Compound, Symmetry, System, Theory, Remark, Result
rhombohedral BaTiO3, -, point defect Zn(i), HSE06 hybrid DFT, a lower state may be missing; the host's gap is unsure; this method missed its lab check, (+/2+) charge transition level above the VBM 3.44 eV; (+/2+) charge transition level below the CBM 0.72 eV
quartz (SiO2), P3221, "(O(i) + Zr(Si)) complex, spin-polarized, total moment 2 μB at charge state +2 and 1 μB at charge state +1", r2SCAN meta-GGA, it has rearranged away from the named sites; this method missed its lab check, (+/2+) charge transition level above the VBM 0.14 eV; (+/2+) charge transition level below the CBM 6.47 eV
Mg3CdTe4, P-43m, "Sn on Cd's site, an ordered alloy", G0W0@r²SCAN + r²SCAN+rVV10 relaxation energies, "spin-orbit coupling matters here, and is left out; the host's gap may be too narrow; not converged with the cell's size; not checked against measurements", (+/2+) charge transition level above the VBM 1.06 eV; (0/+) charge transition level above the VBM 1.48 eV
ferroelectric orthorhombic HfO2, -, "(H(i) + Ta(Hf)) complex, most favourable atomic arrangement for each defect charge", HSE06 hybrid DFT, the pair may not be bound; not checked against measurements, (0/2+) charge transition level above the VBM 3.76 eV; pressure derivative of the (+2/0) level position above the valence-band maximum 0 meV/GPa; ∂(E_CBM − ε(+2/0))/∂P 9 meV/GPa